Calculated properties

electron-impact ion-pair formation from gas-phase SbCl2(SH) yielding SbCl2⁺ and SH⁻ / PBE0-D3(BJ)//ωB97X-D3(BJ) (remark: not checked against measurements) / reaction threshold energy from thermochemistry at 0 K: 8.73 eV
dissociative electron capture by gaseous GeCl2I to give GeCl2⁻ and atomic iodine / ωB97M-V//ωB97X-D3(BJ) (remark: not checked against measurements) / reaction threshold energy from thermochemistry at 0 K: -0.77 eV
electron-induced dipolar dissociation of gaseous WCl3Br into Br⁻ and WCl3⁺ / ωB97M-V//ωB97X-D3(BJ) (remark: not checked against measurements; a ground state's spin is unsure) / reaction threshold energy from thermochemistry at 0 K: 8.18 eV
electron-attachment-induced cleavage of vapor-phase InHCl2 into neutral InCl2 and the atomic hydrogen anion / B2GP-PLYP-D3(BJ)//ωB97X-D3(BJ) (remark: not checked against measurements) / reaction threshold energy from thermochemistry at 0 K: 2.23 eV